Simulation summary

DFT (PBEsol) gives a calcium dopant on a strontium site in orthorhombic Sr$_{2}$Pd$_{3}$GaGe$_{4}$ in C222, #21 (1 in every 6 substituted) a N(E) within ~0.4 eV of E$_{F}$ of 0.422 states/eV per atom.
optB86b-vdW predicts that a neutral carbon interstitial defect in monoclinic Ti$_{5}$Te$_{8}$ in C2/m, #12 (26 atoms per supercell) has a N(E) within ~0.4 eV of E$_{F}$ of 0.752 states/eV per atom.
AM05 gives YScAl4 in F-43m a N(E) within ~0.4 eV of E$_{F}$ of 0.565 states/eV per atom.
vdW-DF2 gives a nickel dopant on a platinum site (site 5 of 5) in tetragonal CrRhPt$_{14}$ in P4/mmm, #123 (1 in every 28 substituted) a N(E) within ~0.4 eV of E$_{F}$ of 1.413 states/eV per atom, a spin polarization around the Fermi energy of 5.22 % and a highest spin magnetic moment among all atomic sites of 2.273 μ_B.
DFT (PBEsol) gives an indium dopant on a bismuth site (next to 8 Bi and 4 Ca) in tetragonal CaLaBi$_{6}$ in P4/mmm, #123 (1 in every 24 substituted) a N(E) within ~0.4 eV of E$_{F}$ of 0.561 states/eV per atom.
SG4 gives Ca6La3Al2GaN3 in C2/m a N(E) within ~0.4 eV of E$_{F}$ of 0.809 states/eV per atom.
optB88-vdW gives rhombohedral Ti$_{3}$GaO$_{6}$ in R3, #146 a N(E) within ~0.4 eV of E$_{F}$ of 0.530 states/eV per atom, a spin polarization around the Fermi energy of 34.87 % and a highest spin magnetic moment among all atomic sites of 0.979 μ_B.
TM gives monoclinic TiMoSeTe$_{3}$ in C2/m, #12 a N(E) within ~0.4 eV of E$_{F}$ of 0.663 states/eV per atom.
vdW-DF2 predicts that Ta$_{4}$AlC$_{3}$ MAX phase has a N(E) within ~0.4 eV of E$_{F}$ of 0.344 states/eV per atom.
optPBE-vdW predicts that PtTa2Te3Se3 in Cm has a N(E) within ~0.4 eV of E$_{F}$ of 0.249 states/eV per atom.
r²SCAN+SOC predicts that a phosphorus dopant on a tellurium site in rhombohedral BaLaTe$_{2}$ in R$\bar{3}$m, #166 (1 in every 14 substituted) has a N(E) within ~0.4 eV of E$_{F}$ of 0.464 states/eV per atom.
DFT (PBEsol) gives a fluorine dopant on an oxygen site in monoclinic AgCu$_{2}$O$_{4}$ in C2/c, #15 (1 in every 16 substituted) a N(E) within ~0.4 eV of E$_{F}$ of 0.466 states/eV per atom.
DFT (r2SCAN) predicts that HfTi3Pt6Ni6 in Fmm2 (remark: doubtful: the average over energy may be far from the value at the Fermi level itself, and can even change the other way) has a N(E) within ~0.4 eV of E$_{F}$ of 0.488 states/eV per atom.
DFT (r2SCAN) predicts that cubic Hf$_{3}$ZrN in Pm$\bar{3}$m, #221 has a N(E) within ~0.4 eV of E$_{F}$ of 0.818 states/eV per atom.
DFT (LDA) gives tetragonal Sc$_{2}$V$_{2}$GeSi in P4mm, #99 a N(E) within ~0.4 eV of E$_{F}$ of 0.879 states/eV per atom and a highest spin magnetic moment among all atomic sites of 0.000 μ_B.
DFT (LDA) predicts that HfWSi in Pnma has a N(E) within ~0.4 eV of E$_{F}$ of 0.405 states/eV per atom.
OFR2 gives orthorhombic NiAg$_{11}$Sn$_{4}$ in Pmm2, #25 a N(E) within ~0.4 eV of E$_{F}$ of 0.339 states/eV per atom.
r²SCAN-L gives a neutral tantalum monovacancy (site 1 of 2) in tetragonal ZrTa$_{4}$C$_{5}$ in I4/mmm, #139 (50 atoms per supercell) a N(E) within ~0.4 eV of E$_{F}$ of 0.270 states/eV per atom.
hybrid DFT (HSE06) predicts that an arsenic dopant on a phosphorus site (4-fold site) in tetragonal LaCu$_{4}$P$_{3}$ in P4/mmm, #123 (1 in every 12 substituted) has a N(E) within ~0.4 eV of E$_{F}$ of 0.253 states/eV per atom.
DFT (r2SCAN) gives a neutral In vacancy (site 2 of 3) in CaAg6In6 in C2/m (26-atom cell) a N(E) within ~0.4 eV of E$_{F}$ of 0.344 states/eV per atom.
DFT (LDA) gives Ga substituting for Ge (4-fold site) in La2AgCu4Ge3 in P-4m2 (1 in 12) a N(E) within ~0.4 eV of E$_{F}$ of 0.425 states/eV per atom.
hybrid DFT (HSE06) gives a neutral native cesium interstitial in tetragonal Cs$_{2}$Cd$_{2}$AsBi in P4mm, #99 (24 atoms per supercell) a N(E) within ~0.4 eV of E$_{F}$ of 0.152 states/eV per atom.
DFT (PBEsol) gives Pt substituting for Ni (next to 4 Mn and 8 Ni) in MnFe2Pd4Ni5 in P4/mmm (20% Pt) a N(E) within ~0.4 eV of E$_{F}$ of 0.830 states/eV per atom, a spin polarization around the Fermi energy of -33.66 %, a total spin moment per cell of 14.01 μ_B and a highest spin magnetic moment among all atomic sites of 3.451 μ_B.
WC gives rock-salt HgS in Fm$\bar{3}$m, #225 a N(E) within ~0.4 eV of E$_{F}$ of 0.405 states/eV per atom.